{"formula": "orthorhombic Cu₂GeSe₃ (100)", "sg": "No. 44", "case": "6.0 Å film", "xc": "PET-OMAD-S (machine-learned potential)", "surface energy [J/m2]": 0.37}
{"formula": "AuAg3", "sg": "P63/mmc", "case": "(0001) surface, 9.6 Å film", "xc": "WC", "remark": "doubtful: it includes the strain energy of another functional's geometry", "surface energy [J/m2]": 1.14}
{"formula": "HfWN₂ (112̄0)", "sg": "No. 187", "case": "7.3 Å film", "xc": "PET-OMAD-S (machine-learned potential)", "surface energy [J/m2]": 2.43}
{"formula": "Ni₂AsI (112̄0)", "sg": "No. 187", "case": "7.5 Å film", "xc": "DFT (PBE)", "surface energy [J/m2]": 0.22}
{"formula": "IrCu (110)", "sg": "No. 123", "case": "15.0 Å film", "xc": "r2SCAN meta-GGA", "remark": "doubtful: it includes the strain energy of another functional's geometry", "surface energy [J/m2]": 2.32}
{"formula": "Ga3PAs2", "sg": "Imm2", "case": "(010) surface, 18.0 Å film", "xc": "DFT (PBE)", "surface energy [J/m2]": 0.57}
{"formula": "wurtzite MgTe (112̄0)", "sg": "No. 186", "case": "9.1 Å film", "xc": "r2SCAN+rVV10", "remark": "doubtful: it includes the strain energy of another functional's geometry", "surface energy [J/m2]": 0.43}
{"formula": "Al2NP", "sg": "P3m1", "case": "(11-20) surface, 6.9 Å film", "xc": "r2SCAN meta-GGA", "surface energy [J/m2]": 0.46}
{"formula": "Ti₂Ag (110)", "sg": "No. 139", "case": "16.1 Å film", "xc": "LDA (VWN)", "remark": "doubtful: it includes the strain energy of another functional's geometry", "surface energy [J/m2]": 2.20}
{"formula": "SnC (112̄0)", "sg": "No. 156", "case": "7.2 Å film", "xc": "MACE-MPA-0 (machine-learned potential)", "surface energy [J/m2]": 0.70}
{"formula": "Ba₂Bi₂O₂Se₃ (010)", "sg": "No. 12", "case": "6.2 Å film", "xc": "DFT (PBEsol)", "surface energy [J/m2]": 0.78}
{"formula": "Ba₂LaTaO₆ (010)", "sg": "No. 12", "case": "6.1 Å film", "xc": "DFT (PBE)", "surface energy [J/m2]": 0.99}
{"formula": "HfTiN", "sg": "Cmmm", "case": "(100) surface, 10.4 Å film", "xc": "revPBE", "remark": "doubtful: it includes the strain energy of another functional's geometry", "surface energy [J/m2]": 2.10}
{"formula": "TaWGe₂Si₂ (010)", "sg": "No. 38", "case": "7.0 Å film", "xc": "PET-MAD-S 1.6 (machine-learned potential)", "surface energy [J/m2]": 1.86}
{"formula": "InGaSTe (100)", "sg": "No. 31", "case": "8.2 Å film", "xc": "DFT-LDA", "surface energy [J/m2]": 0.30}
{"formula": "W3Mo2", "sg": "C2/m", "case": "(100) surface, 6.4 Å film", "xc": "EAM (force field)", "surface energy [J/m2]": 3.01}
{"formula": "zinc-blende GaP", "sg": "F-43m", "case": "(110) surface, 5.8 Å film", "xc": "DFT (PBEsol)", "surface energy [J/m2]": 0.94, "observed": "surface energy = 0.94 J/m² ((110) face, fracture energy, fracture experiments)"}
{"formula": "Al₂InGaTe₃Se (010)", "sg": "No. 71", "case": "5.8 Å film", "xc": "PET-OMat-S (machine-learned potential)", "surface energy [J/m2]": 0.08}
{"formula": "HCdOCl (112̄0)", "sg": "No. 186", "case": "3.7 Å film", "xc": "r2SCAN+rVV10", "remark": "doubtful: it includes the strain energy of another functional's geometry", "surface energy [J/m2]": 0.49}
{"formula": "C11b CuZr₂ (110)", "case": "11.3 Å film", "xc": "MS2", "remark": "doubtful: it includes the strain energy of another functional's geometry", "surface energy [J/m2]": 1.94}
{"formula": "ilmenite-type ZnGeO₃ (112̄0)", "case": "10.0 Å film", "xc": "r2SCAN+D3(BJ)", "remark": "doubtful: the cells may differ in a second way, such as a distortion that only some of them made, so their differences needn't come from the stated change", "surface energy [J/m2]": 1.63}
{"formula": "cubic BAs (110)", "case": "5.1 Å film", "xc": "DFT (PBE)", "surface energy [J/m2]": 1.49}
{"formula": "InTaS₂Se₂ (001)", "sg": "No. 14", "case": "12.7 Å film", "xc": "r2SCAN meta-GGA", "remark": "doubtful: it includes the strain energy of another functional's geometry", "surface energy [J/m2]": 0.14}
{"formula": "face-centered cubic Ag (001)", "case": "6.2 Å film", "xc": "DFT (PBEsol)", "remark": "doubtful: it includes the strain energy of another functional's geometry", "surface energy [J/m2]": 1.11, "observed": "Ag (Fm-3m): mean surface energy = 1.13 J/m² (solid-vapor)"}